Calculated properties

[MACE-MPA-0+D3(BJ) (machine-learned potential)] WMoS4 in P-6m2, -1.2% biaxial strain in the (0001) plane: volume per atom = 18 Å³ per atom